GGA-PBEsol gives monoclinic Fe10Co12AlIn (C2/m, No. 12) a volume of 11 Å³ per atom.

r²SCAN gives a neutral interstitial hydrogen atom in tetragonal Y8Sn5Bi (I-4, No. 82) (supercell size: 28 atoms) a largest shift of a host atom of 0.202 Å.

SevenNet-0 (machine-learned potential) predicts that tetragonal MnFe5CoNi5 (P4mm, No. 99) has an elastic constant C44 of 90.00 GPa and a Poisson's ratio (Hill average) of 0.336.

HSE06 gives Cl substituting for S (4-fold site) in NaAsS2 (Cc) (1 in 16) a computed gap between filled and empty levels of 1.037 eV, a net spin moment of the cell of 1 μB and a largest spin moment on one atom of 0.328 μB.

GGA-PBEsol gives orthorhombic Sr2Te5Se (Cmm2, No. 35) a hole mass (harmonic mean over directions) of 0.632 m_e, a shear modulus (Hill average) of 20.29 GPa, a Young's modulus (Hill average) of 50.92 GPa, a highest zone-centre vibration of the computed cell of 188.5 cm⁻¹, a median energy of the optical transitions of 2.323 eV and an energy of mixing from SrTe3 and SrSe3 in the P-421m structure of 36.40 meV/atom.

GW (G0W0 from HSE06) predicts that gallium substituting for silicon in orthorhombic bismuth metasilicate (Cmc2_1, No. 36) (1 out of 4) has a computed widest gap near the Fermi level of 2.398 eV and a computed gap between filled and empty levels of 1.953 eV.

PBEsol+SOC gives cerium substituting for barium in cubic perovskite BaMoO3 (25% Ce doping) a density of states within about 0.4 eV of the Fermi level of 0.725 states/eV per atom, a largest spin moment on one atom of 0.893 μB and a largest orbital moment on one atom, in size of 0.933 μB.

LDA (VWN) predicts that the (010) surface of VRh5 (Cmmm) (22.5 Å film) (remark: doubtful: it includes the strain energy of another functional's geometry) has a surface energy of 2.7 J/m².

MS2 gives monoclinic Ta4Cr7Mo (P2/m, No. 10) (widely separated impurity pair) (remark: doubtful: it includes the strain energy of another functional's geometry) an interaction energy of the pair (negative for attraction) of -0.002 eV.

LAK predicts that a neutral F vacancy in SrCrF4 (I4/mcm) (24-atom cell, from the pure elements) (remark: doubtful: it includes the strain energy of another functional's geometry) has a formation energy of 6.2 eV.

LDA gives lead substituting for molybdenum (site 2 of 2) in monoclinic Zn3Mo2O9 (P2_1/m, No. 11) (1 out of 4) (remark: doubtful: it includes the strain energy of another functional's geometry) a substitution energy of 9.5 eV.

GGA-PBEsol predicts that the (010) surface of CeY3S6 (P21/m) (5.9 Å film) has an ionization energy of 3.8 eV.